First-principles data

At the DFT (PBE) level, the (100) surface of MnP-type WP (Pnma) (5.8 Å film) shows an electron work function of 5.0 eV.
According to PET-OMat-S (machine-learned potential), tetragonal CuAg2TaSe4 (P-42m) has a volume of 28 Å³/atom.